First-principles data

When a Hf atom (in C9H24HfN3; bonded to 3 N, and to Ge of the surface) of the adsorbed product of the step Ge-H* + Hf(NEtMe)4 → Ge-Hf(NEtMe)3* + HNEtMe on H–Ge(100)(2×1) with one Ge–H bond per dimer atom (coverage 0.78 per nm²) is calculated with r2SCAN on r2SCAN+rVV10 geometries (remark: the product may have lower forms), the ground-state QTAIM charge of Hf is 2.15 e, the Bader charge on Hf in the core-hole state, including the charge of the hole is 2.00 e and the gain in QTAIM electron population of the adsorbate due to the core hole (exaggerates the charge transfer) is 0.43. When a surface Hf atom (bonded to 6 O, and to Ru of the adsorbate; 1.9 Å below the adsorbate-free surface's top heavy atom) beside the adsorbed product of the step O-H* + RuCp2 → O-Ru(C5H5)* + CpH on hydroxylated monoclinic HfO$_{2}$ ($\bar{1}$11) facet with 2.3 terminal OH and 2.3 μ-OH groups per nm² (coverage 0.76 per nm²) is calculated with r2SCAN on r2SCAN+rVV10 geometries (remark: the product may have lower forms), the ground-state QTAIM charge of Hf is 2.55 e and the Bader charge on Hf in the core-hole state, including the charge of the hole is 2.63 e. When a Hf atom (in C6H18HfN3; bonded to 3 N, and to P of the surface) of the adsorbed product of the step Hf(NMe2)4 → Hf(NMe2)3* + NMe2* on bare InP(110) (coverage 0.68 per nm²) is calculated with r2SCAN on r2SCAN+rVV10 geometries (remark: the product may have lower forms), the ground-state QTAIM charge of Hf is 2.20 e, the Bader charge on Hf in the core-hole state, including the charge of the hole is 2.09 e and the gain in QTAIM electron population of the adsorbate due to the core hole (exaggerates the charge transfer) is 0.47. We ran r2SCAN+rVV10 on one hafnium atom on an unsupported, defect-free monolayer of 1H-MoSe$_{2}$ (where it lands) and found that its Bader charge on the Hf atom is 1.06 e, its μ_Hf (Hirshfeld) is 1.91 Bohr magnetons, its net spin moment is 4 Bohr magnetons, its shortest Hf–Se interatomic distance is 2.54 angstrom and its shortest Hf–Mo interatomic distance is 3.31 angstrom. When a Hf atom (bonded to 4 Cl, and to 2 N of the surface) of intact adsorbed HfCl4 on a-Si$_{3}$N$_{4}$ with 4.3 NH$_{2}$/nm² and 4.3 NH/nm² (coverage 0.86 per nm²) is calculated with r2SCAN on r2SCAN+rVV10 geometries (remark: one small patch, and a learned potential made the glass; the surface is metastable, as it has a lower form; less sure, as electrons probably drifted into a level that the hole pulls down), the Bader charge on Hf in the core-hole state, including the charge of the hole is 2.41 e and the gain in QTAIM electron population of the adsorbate due to the core hole (exaggerates the charge transfer) is 0.34. When a Hf atom (in C7H11HfO2; bonded to 2 O and 5 C, and to O of the surface) of the adsorbed product of the step O-Hf(MeCp)2(OMe)* + H2O → O-Hf(MeCp)(OH)(OMe)* + MeCpH (earlier: Hf(MeCp)2Me(OMe) binds at O-H and loses Me as CH4) on α-cristobalite SiO$_{2}$(101) with 4.9 Q³ silanols/nm² (coverage 0.61 per nm²) is calculated with r2SCAN on r2SCAN+rVV10 geometries (remark: the product may have lower forms), the ground-state QTAIM charge of Hf is 2.48 e, the Bader charge on Hf in the core-hole state, including the charge of the hole is 2.54 e and the gain in QTAIM electron population of the adsorbate due to the core hole (exaggerates the charge transfer) is 0.22. When a Hf atom (bonded to 5 O at 2.00 to 2.46 Å and 1 Mo at 3.46 Å; 2.5 Å into the monoclinic HfO2(010) from the electrode's outer plane) in a stack of monoclinic HfO2(010) between Mo(110) electrodes is calculated with DFT (r2SCAN) (remark: one small model of the interface), the ground-state QTAIM charge of Hf is 2.35 e and the screening charge (electrons gained) on the core-hole atom in bands within roughly 1 eV of E$_{F}$ is 0.47. We ran DFT (r2SCAN) on a Hf atom (bonded to 5 O at 2.02 to 2.40 Å; 2.6 Å into the monoclinic HfO2(001) from the electrode's outer plane) in a stack of TiN(111)/monoclinic HfO$_{2}$(001)/TiN(111) capacitor (remark: one small model of the interface) and found that its ground-state QTAIM charge of Hf is 2.20 e and its screening charge (electrons gained) on the core-hole atom in bands within roughly 1 eV of E$_{F}$ is 0.28. When a Hf atom (in Cl3Hf; bonded to 3 Cl, and to 3 O of the surface) of the adsorbed product of the step O-H* + HfCl4 → O-HfCl3* + HCl on (111) face of TiN with a full O adlayer, one-third H-capped, occupying the positions of the missing next N layer (coverage 1.08 per nm²) is calculated with r2SCAN on r2SCAN+rVV10 geometries (remark: an idealized termination; the product may have lower forms), the ground-state QTAIM charge of Hf is 2.49 e, the Bader charge on Hf in the core-hole state, including the charge of the hole is 2.39 e and the gain in QTAIM electron population of the adsorbate due to the core hole (exaggerates the charge transfer) is 0.82. We ran r2SCAN on r2SCAN+rVV10 geometries on a Hf atom (in C11H13Hf; bonded to 11 C, and to Cl of the surface) of reacted HfCp2Me2 (split into C11H13ClHf (with Cl from the slab, with no bond to the surface) and CH3 (on Si)) on Cl–Si(100)(2×1) with one Si–Cl bond per dimer atom (coverage 0.85 per nm²) (remark: other products may be lower) and found that its ground-state QTAIM charge of Hf is 2.14 e, its Bader charge on Hf in the core-hole state, including the charge of the hole is 2.02 e and its gain in QTAIM electron population of the adsorbate due to the core hole (exaggerates the charge transfer) is 0.23. When a Hf atom (in Cl3Hf; bonded to 3 Cl, and to 3 O of the surface) of the adsorbed product of the step O-H* + HfCl4 → O-HfCl3* + HCl on GaN(0001) with 0.75 ML OH and 0.25 ML H$_{2}$O together capping every top Ga atom (coverage 0.95 per nm²) is calculated with r2SCAN on r2SCAN+rVV10 geometries (remark: the slab has an unscreened polarization field; the surface is metastable, as it has a lower form; the product may have lower forms), the ground-state QTAIM charge of Hf is 2.55 e, the Bader charge on Hf in the core-hole state, including the charge of the hole is 2.60 e and the gain in QTAIM electron population of the adsorbate due to the core hole (exaggerates the charge transfer) is 0.34. We ran DFT (r2SCAN) on a Hf atom (bonded to 7 O at 2.04 to 2.19 Å; 4.9 Å into the orthorhombic Hf0.5Zr0.5O2 from the electrode's outer plane that the polarization points towards) in a stack of orthorhombic Hf0.5Zr0.5O2 between TiN(111) electrodes (remark: one small model of the interface; the stack's own moments are left out) and found that its ground-state QTAIM charge of Hf is 2.71 e. We ran r2SCAN on r2SCAN+rVV10 geometries on a Hf atom (bonded to 4 O, and to 2 Cu of the surface) of intact adsorbed Hf(OMe)4 on pristine copper (111) substrate (coverage 1.14 per nm²) and found that its ground-state QTAIM charge of Hf is 2.47 e, its Bader charge on Hf in the core-hole state, including the charge of the hole is 2.38 e and its gain in QTAIM electron population of the adsorbate due to the core hole (exaggerates the charge transfer) is 0.81. When a Hf atom (in C6H18HfN3; bonded to 3 N, and to 3 Al of the surface) of the adsorbed product of the step Hf(NMe2)4 → Hf(NMe2)3* + NMe2* on pristine aluminum (111) substrate (coverage 0.91 per nm²) is calculated with r2SCAN on r2SCAN+rVV10 geometries (remark: the product may have lower forms), the ground-state QTAIM charge of Hf is 1.94 e, the Bader charge on Hf in the core-hole state, including the charge of the hole is 1.38 e and the gain in QTAIM electron population of the adsorbate due to the core hole (exaggerates the charge transfer) is 1.33. When a defect pair of an interstitial H atom and C replacing O in ordered Hf$_{0.5}$Zr$_{0.5}$O$_{2}$ (Pc) (polar orthorhombic phase, Hf and Zr in alternate (001) planes, charge -3, on the O site with 2 Hf at 2.13 to 2.25 Å and 2 Zr at 2.13 to 2.26 Å) is calculated with DFT (r2SCAN), the Bader atomic charge at a single Hf site (distance to defect centre: 1.6 Å) is 2.44 e, the Bader atomic charge at a single Hf site (distance to defect centre: 2.0 Å) is 2.52 e, the 2-atom average of the O net atomic charge (Bader) at 2.1 Å from the defect center is -1.33 e, the Bader atomic charge at a single Zr site (distance to defect centre: 2.3 Å) is 2.50 e, the Bader atomic charge at a single O site (distance to defect centre: 2.4 Å) is -1.35 e and the Bader atomic charge at a single O site (distance to defect centre: 2.9 Å) is -1.34 e. We ran r2SCAN on r2SCAN+rVV10 geometries on a Hf atom (in C6H18HfN3; bonded to 3 N, and to 4 O of the surface) of the adsorbed product of the step O-H* + Hf(NMe2)4 → O-Hf(NMe2)3* + HNMe2 on hydroxylated β-Ga$_{2}$O$_{3}$(010) (5.8 terminal OH/nm², 5.8 bridging OH/nm²) (coverage 0.73 per nm²) (remark: the product may have lower forms) and found that its ground-state QTAIM charge of Hf is 2.51 e, its Bader charge on Hf in the core-hole state, including the charge of the hole is 2.55 e and its gain in QTAIM electron population of the adsorbate due to the core hole (exaggerates the charge transfer) is 0.33. We ran r2SCAN on r2SCAN+rVV10 geometries on a Hf atom (bonded to 4 I, and to 4 Ir of the surface) of intact adsorbed HfI4 on pristine iridium (111) substrate (coverage 0.98 per nm²) (remark: partly dissociated, with a bond stretched by over 18%; at best metastable, as a reacted form is lower) and found that its ground-state QTAIM charge of Hf is 1.78 e, its Bader charge on Hf in the core-hole state, including the charge of the hole is 1.44 e and its gain in QTAIM electron population of the adsorbate due to the core hole (exaggerates the charge transfer) is 1.14. We ran DFT (r2SCAN) on a Hf atom (bonded to 5 O at 1.94 to 2.17 Å; 2.9 Å into the monoclinic HfO2(001) from the electrode's outer plane) in a stack of TaN(001)/m-HfO$_{2}$(001)/TaN(001) stack (remark: one small model of the interface; the stack has a lower, rebuilt form) and found that its ground-state QTAIM charge of Hf is 2.58 e and its screening charge (electrons gained) on the core-hole atom in bands within roughly 1 eV of E$_{F}$ is 0.65. We ran DFT (r2SCAN) on Nb-site Hf at the energy barrier top for 1/2[1$\bar{1}$1] shear on (110) in niobium (Im$\bar{3}$m) and found that its Q$_{Bader}$(Hf), site nearest the fault plane is 0.71 e, its nearest-neighbour distance of Hf at the site closest to the fault plane is 2.905 angstrom, its QTAIM charge of Hf at a site remote from the fault is 0.74 e, its shortest bond length of Hf in the bulk-like region away from the fault is 2.926 angstrom and its defect relaxation volume away from the fault, in the bulk-like region is 3.7 Å³. When a Hf atom (bonded to 4 Cl, and to F and O of the surface) of intact adsorbed HfCl4 on amorphous Al$_{2}$O$_{3}$ surface with F at an areal density of 7.2 atoms/nm² (coverage 0.90 per nm²) is calculated with r2SCAN on r2SCAN+rVV10 geometries (remark: one small patch, and a learned potential made the glass; the surface is metastable, as it has a lower form; at best metastable, as a reacted form is lower), the ground-state QTAIM charge of Hf is 2.47 e, the Bader charge on Hf in the core-hole state, including the charge of the hole is 2.49 e and the gain in QTAIM electron population of the adsorbate due to the core hole (exaggerates the charge transfer) is 0.20. When an added Hf atom in a-Ta$_{4}$N$_{5}$ (relaxed from the largest voids, mean over sites) is calculated with DFT (r2SCAN) (remark: a learned potential made the glass), the Q$_{B}$(Hf) at the TS of the lowest-E$_{a}$ hop is 1.92 e, the Bader volume of Hf at the saddle point of the lowest-barrier hop is 13.0 Å³, the Hf magmom at the transition state of the easiest hop is 0.0 Bohr magnetons and the nearest-neighbor distance of Hf at the saddle point of the lowest-barrier hop is 2.08 angstrom. When one Hf atom on suspended single-layer 1H-WS$_{2}$ with a pair of neighbouring V_S in the upper face (where it lands from above) is calculated with r2SCAN+rVV10, the Bader charge on the Hf atom is 1.32 e, the μ_Hf (Hirshfeld) is 0.00 Bohr magnetons, the net spin moment is 0 Bohr magnetons, the shortest Hf–W interatomic distance is 2.68 angstrom and the shortest Hf–S interatomic distance is 2.76 angstrom. When Hf replacing Ti in titanium trialuminide (I4/mmm) is calculated with DFT (r2SCAN), the Bader charge on Hf is 0.65 e, the μ(Hf) is 0.0 Bohr magnetons, the relaxation volume ΔV$_{rel}$ is 5.8 Å³ and the d$_{min}$(Hf-Al) is 2.76 angstrom.